Calculated properties

crystal; case; method; remark; result
N_O in amorphous In-Ga-Zn-O (In:Ga:Zn = 2:1:3); O site with bonds of 1.86 Å to Ga, 1.99 and 2.07 Å to Zn and 2.24 Å to In before substitution; HSE06 (relaxed in HSE06); "a learned potential made the glass; not checked against measurements, and a related check on crystals missed; one site in one model"; "charge-state transition level (+1/0) under the CBM 0.95 eV; charge-state transition level (0/−1) under the CBM 1.53 eV; charge-state transition level (+1/−1) referenced to the VBM 1.06 eV; charge-state transition level (+1/0) referenced to the VBM 1.35 eV; charge-state transition level (0/−1) referenced to the VBM 0.77 eV"
N_O in a-Ga2O3; at the position of a host O atom formerly bound to Ga (1.81 Å), Ga (1.87 Å) and Ga (1.92 Å); DFT-HSE06; "a learned potential made the glass; not checked against measurements, and a related check on crystals missed; a single hole may be bound too weakly; one site in one model"; "charge-state transition level (+1/0) under the CBM 1.66 eV; charge-state transition level (0/−1) under the CBM 1.76 eV; charge-state transition level (+1/0) referenced to the VBM 1.92 eV; charge-state transition level (0/−1) referenced to the VBM 1.81 eV"